DFT results

Compound & Case & Functional & Remark & Result \\
\hline
Si dangling bond (backed by three O) with added NH2 near the interface of SiO2 on the polar faces of 4H-SiC & 4.6 Å into a-SiO$_{2}$ from interface 1, SiO$_{2}$/4H-SiC(0001) (Si face) & HSE06 hybrid DFT & one site in one model & net spin polarization N↑ − N↓ in charge state 0 0.00 μB \\
Si dangling bond (backed by two N and one O) near the interface of SiO2 on Si3N4 & 0.7 Å into the a-Si$_{3}$N$_{4}$ from interface 2 & HSE06 hybrid DFT & one site in one model & net spin polarization N↑ − N↓ in charge state -1 0.00 μB; shortest bond length of the Si atom, to O, charge state -1 1.701 Å; partial charge of the silicon atom from intrinsic atomic orbitals, charge state -1 0.80 e \\
oxygen vacancy (V_O) close to the interface between amorphous Al$_{2}$O$_{3}$ and amorphous InGaZnO$_{4}$ & 3.9 Å deep in the a-InGaZnO$_{4}$ layer measured from interface 2, bonded to 3 Ga and 1 Zn & HSE06 hybrid DFT & one site in one model & net spin polarization N↑ − N↓ in charge state 0 0.00 μB; minimum Ga-Zn distance across the vacancy (q = 0) 2.47 Å \\
an N dangling bond (backed by three Ga) with added F near the interface of Al2O3 on GaN(0001) & 1.3 Å into the GaN from interface 2, the N face, (000-1), of GaN against Al2O3 & HSE06 hybrid DFT & one site in one model; the passivant doesn't stay bonded at the defect; the defect moves or rebonds away from this site & net spin polarization N↑ − N↓ in charge state -1 1 μB; shortest bond length of the F atom, to Al, charge state -1 1.917 Å; partial charge of the fluorine atom from intrinsic atomic orbitals, charge state -1 -0.51 e; maximum Hirshfeld spin moment on a single atom (N), charge state -1 0.76 μB \\
SiO2 on Si(001) (model 2) & Si dangling bond (backed by three Si, a centre of the Pb family) near the interface, 1.1 Å into the Si from interface 1 & HSE06 hybrid DFT & one site in one model & net spin polarization N↑ − N↓ in charge state +1 0.00 μB; shortest bond length of the Si atom, to Si, charge state +1 2.32 Å; partial charge of the silicon atom from intrinsic atomic orbitals, charge state +1 0.15 e \\
a Si dangling bond (backed by two Ge and one Si) near the interface of HfO2/SiO2 on Si0.75Ge0.25(001) strained to Si & 0.6 Å into the Si0.75Ge0.25 from interface 4, the lower (001) face of Si0.75Ge0.25 against SiO2 & HSE06 hybrid DFT & one site in one model & net spin polarization N↑ − N↓ in charge state 0 1 μB; shortest bond length of the Si atom, to Ge, charge state 0 2.363 Å; partial charge of the silicon atom from intrinsic atomic orbitals, charge state 0 -0.01 e; maximum Hirshfeld spin moment on a single atom (Si), charge state 0 0.55 μB \\
free-standing SnO monolayer with an F adatom & - & HSE06 hybrid DFT & such sites, shapes and spins missed their lab check & M$_{tot}$ (spin only, q = +1) 0.0 μB; F–Sn bond length to the nearest neighbor (q = +1) 1.91 Å; height of fluorine above the surface atomic plane of the 2D layer (charge state +1) 1.39 Å; Bader net charge on fluorine in charge state +1 -0.74 e; M$_{tot}$ (spin only, q = 0) 1 μB; F–Sn bond length to the nearest neighbor (q = 0) 2.06 Å \\
single nitrogen vacancy near the interface of fully strained Al$_{0.25}$Ga$_{0.75}$N on (0001)-oriented GaN & 6.2-Å depth in GaN relative to interface 2, (000$\bar{1}$) (N-polar) GaN face adjoining Al$_{0.25}$Ga$_{0.75}$N, bonded to 4 Ga atoms & HSE06 hybrid DFT & one site in one model & net spin polarization N↑ − N↓ in charge state +2 1 μB; shortest Ga–Ga internuclear distance across the vacancy with defect charge q = +2 3.51 Å; maximum Hirshfeld spin moment on a single atom (Ga), charge state +2 0.15 μB \\